At the HSE06 hybrid DFT level, a substitutional Si impurity at the Sb site in tellurantimony (Sb2Te3) shows a distance from the Si atom to its nearest neighbour, Te (charge -1) of 2.77 Å and a displacement of the Si atom from the lattice site (charge -1) of 0.02 Å.